DFT results

We ran DFT-LDA on Al<sub>0.75</sub>Sc<sub>0.25</sub>N, layered hexagonal, buckling suppressed by constraint, B dopant on 12.5% of cation sites (stress-free, one quasi-random Al30Sc12B6N48 cell) (remark: not checked against measurements) and found that its lattice constant a is 3.281 angstrom and its c-axis length is 4.336 angstrom.
When a 5-layer stack of BN in Ab Bc Cb Ba Ac stacking (sites lettered from the bottom, anions in capitals) is calculated with DFT-LDA (remark: not checked against measurements), the vertical distance between the adjacent surface atomic planes of layers 1 and 2, counted from the bottom is 3.229 angstrom, the vertical distance between the adjacent surface atomic planes of layers 2 and 3, counted from the bottom is 3.254 angstrom, the vertical distance between the adjacent surface atomic planes of layers 3 and 4, counted from the bottom is 3.228 angstrom and the vertical distance between the adjacent surface atomic planes of layers 4 and 5, counted from the bottom is 3.228 angstrom.
We ran r²SCAN-D4//rev-vdW-DF2 on the sublimation Ga2(C6H14N3)2(Et)4(s) → Ga2(C6H14N3)2(Et)4(g) (molecular crystal, space group P-1, 1 formula unit per primitive cell) (remark: the same calculation in rev-vdW-DF2 missed its lab check on differences between like compounds) and found that its magnitude of the static lattice energy (vibrations neglected) is 147.3 kJ mol⁻¹, its sublimation enthalpy at 298 K from the static energy with a −2RT correction is 142.3 kJ mol⁻¹ and its D4 contribution to ΔE<sub>sub</sub> (static) is 97.1 kJ mol⁻¹.
We ran LAK on r²SCAN geometries on an O atom (neighbours Ga at 1.85 Å (which has 4 O), Ga at 1.89 Å (4 O), Ga at 1.89 Å (3 O); 3.06 Å from the defect) at an O vacancy holding one H (charge 0; as H on metal; the missing O was bonded to 3 Ga; nearest metals Ga at 1.6 Å, Ga at 2.1 Å, Ga at 2.1 Å, Zn at 3.4 Å and Ga at 3.5 Å) in amorphous Ga-Zn oxide (Ga:Zn = 2:1) (remark: not checked against measurements; a learned potential made the glass; this form is never the stable one in HSE06) and found that its A<sub>iso</sub>(¹⁷O) is -73.5 MHz, its smallest-magnitude principal value of the ¹⁷O hyperfine tensor is -64.9 MHz, its ¹⁷O hyperfine coupling A<sub>yy</sub> (intermediate-magnitude principal value) is -65.2 MHz and its largest-magnitude ¹⁷O A-tensor principal component is -90.5 MHz.
We ran RPBE on atomic F adsorbed on bare Al(111) (coverage 0.91 per nm²) and found that its length of the shortest adsorbate-to-surface F-Al bond is 1.71 angstrom.
When polar orthorhombic (Pca21) ZrO2 with Ba on 3.12% of the cation sites and compensating vacancies on 1.56% of the O sites ((111) film at -1% biaxial strain, one quasi-random Zr31BaO63 cell, uniform polarization reversal with oxygen crossing the cation planes, through Pbcm) is calculated with r²SCAN+rVV10, the saddle-point volume per cation site is 33.28 Å³ and the computed bandgap (at the transition state) is 3.96 eV.
When Cu (Fm-3m) (under a constant hydrostatic pressure of 4 GPa, in tension along [111], other stresses relaxed, stress and strain counted from the hydrostatic state) is calculated with r2SCAN meta-GGA, the ΔH at tensile strain ε = 1% is 0.9 meV per atom, the ΔH at tensile strain ε = 2.5% is 5.4 meV per atom, the ΔH at tensile strain ε = 5% is 20.6 meV per atom, the ΔH at tensile strain ε = 7.5% is 44.0 meV per atom and the ΔH at tensile strain ε = 10% is 74.0 meV per atom.
We ran RPBE on a regular Si-O bond near the interface of orthorhombic Hf0.5Zr0.5O2(100) on amorphous SiO2 (0.6 Å into the amorphous SiO2 from interface 1, total charge 0, reaction: among the atoms of Si-O + HF, a step that breaks Hf-O, Hf-O, Si-O, Si-F and O-H and forms Hf-O, Hf-O, Si-F, Si-O and O-H) (remark: one path at one site in one model; a more direct path may be much lower; may include a change elsewhere in the stack; more than one step, with one saddle converged; not checked against measurements) and found that its transition-state energy relative to the isolated neutral site and gas-phase HF is 1.53 eV.
We ran PBEsol (partly with r²SCAN force constants) + T-matrix and Boltzmann transport on a substitutional lanthanum impurity at the indium site (LaIn) in rhombohedral ZnInGaO<sub>4</sub> (R3m) (ordered model, neutral, averaged over directions) (remark: the same calculation in r2SCAN missed its lab check; the real, disordered material conducts heat much less well) and found that its 300 K lattice thermal conductivity at a defect density of 1E17 cm-3 is 23.2 W/m·K, its lattice thermal conductivity κ<sub>L</sub> (300 K, 1e18 defects/cm³) is 23.2 W/m·K, its lattice thermal conductivity (LTC) with 1 × 10^19 defects/cm^3 at T = 300 K is 22.7 W/m·K, its k<sub>ph</sub> (300 K, defect conc. 1e20 cm⁻³) is 20.4 W/m·K and its lattice thermal conductivity κ<sub>L</sub> (300 K, 1e21 defects/cm³) is 14.0 W/m·K.
We ran ωB97X-D3(BJ) on gaseous GeBr⁺ (singlet, cation of: bromogermylidyne radical) and found that its Hirshfeld partial charge on germanium is 0.84 e and its Hirshfeld partial charge on bromine is 0.16 e.
When fluorine interstitial defect in amorphous In-Ga-Zn oxide of metal composition In:Ga:Zn = 5:1:6 (at a site where it rests at charge -1 as a fluoride ion, with F bonded to Ga at 1.98 Å, Zn at 2.30 Å, Fermi level at the conduction band minimum, against ½F2) is calculated with HSE06 hybrid DFT (remark: a learned potential made the glass; not checked against measurements; one site in one model), the energy required to form the defect in charge state -1 is -2.97 eV.
When an In atom (bonded to 6 O; to 5 O without the defect; 3.14 Å from the defect) at an O vacancy (charge +2; the missing O was bonded to 2 Ga and 1 Zn; nearest metals Zn at 2.6 Å, Ga at 3.0 Å, Zn at 3.1 Å, Ga at 3.1 Å and In at 3.1 Å) in amorphous indium gallium zinc oxide with an atomic ratio of In:Ga:Zn = 1:1:4 is calculated with HSE06 on r²SCAN geometries (remark: such values missed their lab check, which had only other elements; a learned potential made the glass; includes a lasting rearrangement of the glass), the nuclear quadrupole interaction constant C_Q(¹¹⁵In) is 274 MHz.
When the aqueous reaction Si(NH<sub>2</sub>)<sub>3</sub>-NHSi(NH<sub>2</sub>)<sub>3</sub> + HF + H<sub>3</sub>O⁺ (Si–N cleavage, silicon nitride cluster model) (3 further explicit waters, etchant at 1 mol/L, its parts already together, associative path) is calculated with r²SCAN-D4/SMD//B3LYP-D4 (remark: this method missed its lab check), the G(reactant complex) − G(separated reactants) at 25 °C is -80.0 kJ mol⁻¹, the Gibbs energy of activation Δ‡G for TS1 measured from the isolated reactants (formation of the Si-F bond, 25 °C) is -59.6 kJ mol⁻¹, the free energy of intermediate 1 (adduct) at 25 °C with respect to the separated reactants is -124.2 kJ mol⁻¹, the relative Gibbs energy of TS2 (hydrogen transfer, 25 °C, separated reactants as zero) is -108.6 kJ mol⁻¹, the Gibbs free energy of the second intermediate (adduct) relative to the separated reactants at 25 °C is -138.0 kJ mol⁻¹ and the Gibbs energy of the third activated complex (Si-O bond forming) minus the summed Gibbs energies of the individual reactants at 25 °C is -84.1 kJ mol⁻¹.
When RuO4 adsorbed on a full inhibitor layer of 2,2,6,6-tetramethyl-3,5-heptanedione (enol) (bound by Hthd + OH* → C11H19O2* + H2O; 1.4 per nm²), less one molecule per cell, on amorphous SiO<sub>2</sub> with 4.1 OH/nm² (1.45 nm² cell) is calculated with rev-vdW-DF2//r²SCAN+rVV10 (remark: not checked against measurements; one patch of a glass that a learned potential made; the slab has a lower form), the adsorption energy for molecular (undissociated) adsorption, negative if favorable is -0.39 eV.
We ran PBE0-D3(BJ)//ωB97X-D3(BJ) on the dipolar dissociation (DD) channel e⁻ + Si<sub>2</sub>HCl<sub>5</sub> → H⁻ + [Si(SiCl<sub>3</sub>)Cl<sub>2</sub>]⁺ + e⁻ (gas phase) (parent molecule: pentachlorodisilane) (remark: not checked against measurements) and found that its E<sub>th</sub> (thermochemical, 0 K) is 10.56 eV.
When the reaction Ru(CH2CHCH2)2(cod)* + H* → Ru(CH2CHCH2)(cod)* + CH3CHCH2* on Ru(0001) (cod: 1,5-cyclooctadiene) is calculated with RPBE//rev-vdW-DF2, the activation energy relative to the separately adsorbed reactants is 1.13 eV.
When a free-standing slab model of the anatase (I41/amd) TiO<sub>2</sub> (100) surface containing 6 cation layers (bare) is calculated with PBEsol on r²SCAN+rVV10 geometries (remark: not checked against measurements), the surface energy γ (mean of both faces) is 0.67 J m-2 and the absolute difference in E<sub>vac</sub> between the top and bottom surfaces is 0.00 eV.
We ran DFT-LDA on a coherent rutile TiO<sub>2</sub>/SiO<sub>2</sub> multilayer with periodic (110) stacking (1 and 1 cation planes in turn, stress-free, space group Pmm2, the ideal rutile cell's axes a ≤ b, single domain at 0 K and fixed strain) (remark: the same calculation in r2SCAN+rVV10 missed its lab check; the cell is polar, so this may be a frozen ferroelectric's response; undoped rutile TiO2 comes out much too soft) and found that its isotropic average of the static dielectric tensor is 33.5, its static dielectric constant perpendicular to the layers is 24.4, its static dielectric tensor component ε<sub>aa</sub> is 29.2, its b-axis static dielectric constant is 29.2 and its static dielectric tensor component ε<sub>cc</sub> is 42.1.
We ran transition-state theory with Eckart tunneling on ωB97M-V//ωB97X-D3(BJ) on the gas-phase abstraction CuCl + H → Cu + HCl (remark: not checked against measurements; in ωB97M-V at 300 °C it's limited by collisions, so only an upper bound; overstated, as the saddle lies below the reactants) and found that its log₁₀ reaction probability per collision (100 °C, high-pressure limit) is 0.0, its log₁₀ reaction probability per collision (200 °C, high-pressure limit) is 0.0, its log₁₀ reaction probability per collision (300 °C, high-pressure limit) is -0.1 and its log₁₀ reaction probability per collision (400 °C, high-pressure limit) is -0.1.
We ran RPBE//rev-vdW-DF2 on CHC/Al<sub>3</sub>Ti(110) adlayer system with Al termination (1.4 nm² cell) (remark: not checked against measurements; the surface itself rearranges) and found that its integral formation energy per adsorbate at 4.3 nm⁻², CH<sub>4</sub>(g)/H<sub>2</sub>(g) references is 3.60 eV, its integral formation energy per adsorbate at 5.0 nm⁻², CH<sub>4</sub>(g)/H<sub>2</sub>(g) references is 3.60 eV, its integral formation energy per adsorbate at 5.7 nm⁻², CH<sub>4</sub>(g)/H<sub>2</sub>(g) references is 3.70 eV and its integral formation energy per adsorbate at 7.1 nm⁻², CH<sub>4</sub>(g)/H<sub>2</sub>(g) references is 3.80 eV.
When cassiterite (SnO<sub>2</sub>) is calculated with HSE06 (partly with r²SCAN force constants), the frequency of the highest phonon mode is 23.3 THz, the directionally averaged slow transverse sound velocity is 3.41 km s⁻¹, the speed of sound of the fast TA branch averaged over all directions is 4.44 km s⁻¹ and the directionally averaged longitudinal sound velocity is 7.35 km s⁻¹.
When a surface O atom (bonded to 3 La, and to Hf of the adsorbate; 0.9 Å below the adsorbate-free surface's top heavy atom) beside the adsorbed product of the step O-H* + HfCl4 → O-HfCl3* + HCl on (0001) face of hexagonal-phase La<sub>2</sub>O<sub>3</sub> after hydroxylation, with OH at an areal density of 10.0 nm⁻² (coverage 0.83 per nm²) is calculated with r²SCAN ΔSCF on r²SCAN+rVV10 geometries (remark: its lab check passed, but had no case like this; one of several forms of this termination; the surface is metastable, as it has a lower form; the substrate's O line converged slowly; the product may have lower forms; a little less sure, as it converged slowly), the O 1s relative binding energy (substrate line set to zero) is 1.02 eV and the O 1s core-level shift from the substrate line (final-state part only) is 0.36 eV.
We ran HSE06 on r²SCAN+rVV10 geometries on the 180° domain wall on (11-20) in R3c LiTaO3 (the Y wall, at -1% biaxial strain across the polar axis) (remark: not checked against measurements) and found that its computed bandgap (of a single domain, on the supercell's k-mesh) is 5.49 eV, its computed bandgap (with the walls, on the supercell's k-mesh) is 5.13 eV, its valence band maximum relative to that of a single domain is 0.06 eV and its CBM relative to the single-domain CBM is -0.30 eV.
When a Ga atom (bonded to 5 O; 3.64 Å from the defect) at an O vacancy (charge 0; the missing O was bonded to 3 Ga; nearest metals Ga at 1.4 Å, Ga at 1.6 Å, Ga at 3.3 Å, Zn at 3.3 Å and Zn at 3.3 Å) in amorphous indium gallium zinc oxide with an atomic ratio of In:Ga:Zn = 1:3:2 is calculated with HSE06 on r²SCAN geometries (remark: such values missed their lab check; a learned potential made the glass), the gallium-71 quadrupolar coupling C_Q is -18.4 MHz.
We ran PBEsol + dilute-defect thermodynamics on a silicon vacancy (VSi) in cubic Mo<sub>3</sub>Si (Pm-3n) (remark: the same calculation in r2SCAN missed its lab check on diffusion in compounds) and found that its effective formation energy at 300 °C in the stoichiometric crystal is 3.02 eV, its effective formation energy at 300 °C with 0.2 at.% excess Mo is 1.65 eV and its effective formation energy at 300 °C with 0.2 at.% excess Si is 4.38 eV.
We ran PBE0-D3(BJ)//ωB97X-D3(BJ) on the gas-phase dissociative ionization e⁻ + MoCp2Me → MoCp2⁺ + CH3 + 2 e⁻ (remark: not checked against measurements) and found that its E<sub>th</sub> (thermochemical, 0 K) is 7.53 eV.
We ran HSE06 hybrid DFT on wurtzite AlN with B on 25% of the cation sites, with the dopants filling adjacent basal planes in turn (stress-free, Al36B12N48 cell, single domain) (remark: not checked against measurements) and found that its piezoelectric tensor element e33 is 1.40 C m⁻², its piezoelectric tensor element e31 is -0.44 C m⁻², its piezoelectric tensor element e15 is -0.38 C m⁻² and its effective piezoelectric stress coefficient e<sub>31</sub>,f of a clamped film is -0.83 C m⁻².
When a loss peak (mostly the Ge-H stretch of GeH bonded to three Si; the lower in wavenumber of 2 such) in the infrared difference spectrum (after less before, reacting groups only, field normal to the surface, 20 cm-1 line width) of the step H* + H* → H2(g) (at neighbouring atoms of two dimers in one row (Ge-H and Ge-H)) on otherwise bare Si(001)-2×1 (2.4 nm² cell) is calculated with r²SCAN+rVV10 (remark: not checked against measurements; this method's intensities are noisy on Si and Ge, and weak ones by twofold or more; the product may have lower forms), the IR intensity loss per cell (equivalent single line of the same peak height) is 20 km/mol.
When an interstitial palladium atom (Pd<sub>i</sub>) in polar orthorhombic HfO<sub>2</sub> (Pca2<sub>1</sub>) (in the lowest form on its migration path) is calculated with HSE06 hybrid DFT (remark: a rival form or path lies close; not checked against measurements), the relaxation volume for q = +2, E<sub>F</sub> at the VBM is 18.8 Å³ and the charge-state +2 relaxation volume, Fermi level pinned to the conduction band edge is 21.6 Å³.
When the gas-phase reaction RhCp(CO)2 → RhCp(CO) + CO is calculated with CCSD(T)//PBE0-D3(BJ) (remark: not checked against measurements; a ground state's spin is unsure), the reaction enthalpy at 298 K is 226.8 kJ mol⁻¹.
We ran r²SCAN + spin-orbit coupling on orthorhombic YIrSn (Pnma) (r2SCAN structure, axes b < a < c) and found that its areal ballistic conductance for transport normal to the (001) plane is 0.221 ×10¹⁵ S/m², its areal ballistic conductance for transport normal to the (100) plane is 0.453 ×10¹⁵ S/m², its areal ballistic conductance for transport normal to the (010) plane is 0.418 ×10¹⁵ S/m², its areal ballistic conductance for transport normal to the (110) plane is 0.450 ×10¹⁵ S/m², its areal ballistic conductance for transport normal to the (101) plane is 0.400 ×10¹⁵ S/m² and its areal ballistic conductance for transport normal to the (011) plane is 0.380 ×10¹⁵ S/m².
We ran RPBE//rev-vdW-DF2 on the reaction AlCpI* → Al(Cp)* + I* on Al/Ir-terminated IrAl(110) (remark: this method puts whole depositions too far uphill) and found that its Δ<sub>r</sub>E for separately adsorbed species is -0.48 eV.